Nb$_{4}$Si$_{2}$CN (P$\bar{3}$m1, No. 164), constrained to the Nb$_{4}$Al$_{2}$CN lattice / RPBE / theoretical band gap 0.00 eV
TiSiC2 (P-4m2), -3% biaxial strain in the (110) plane, other dimensions held / DFT-LDA / energy relative to the unstrained cell 30.24 meV/atom / mean in-plane stress, positive in tension -14.77 GPa